Si-site B adjacent to the F interstitial in 4H-SiC (4H polytype, charge -1, spin 1/2, on the quasi-cubic site of Si, about C1 symmetry, nucleus: Si with 4 C at 1.80 to 1.91 Å, 1.8 Å from the atom with the most spin) was studied in PBEsol on HSE06 geometries (remark: this charge is never the stable one), where its atomic spin population (Voronoi partitioning) equals 0.050 electrons.

Within PBEsol on HSE06 geometries, Hf-site Ca adjacent to O-site N in monoclinic HfO2 (charge 0, spin 1/2, on the O site with 3 Hf at a mean 2.08 Å, about C1 symmetry, nucleus: Hf with 6 O at 2.05 to 2.25 Å and 1 N at 2.40 Å, 2.4 Å from the atom with the most spin) is found to have an atomic spin population (Voronoi partitioning) of 0.009 electrons.